First-principles data

| crystal | space group | system | theory | surface energy σ [J m-2] |
|---|---|---|---|---|
| (11-20)-oriented Al2Ga2PdGe surface | R3m, No. 160 | d_slab = 6.4 Å | DFT-PBEsol | 0.94 |
| (110)-oriented GaAgCs2F6 surface | Fm-3m, No. 225 | d_slab = 6.4 Å | DFT-PBE | 0.27 |